formula & symmetry & theory & remark & energy of mixing ΔE_mix (reference states: VMoO5 and VWO5, both in space group P4/n) [meV atom⁻¹] \\
\hline
V2MoWO10 & P-4 & PBEsol & not the ground state; doubtful: it includes the strain energy of another functional's geometry & 0.330 \\